When K2NaAlO3 [No. 67] is calculated with r2SCAN meta-GGA, the net spin moment is 0.00 Bohr magnetons per atom.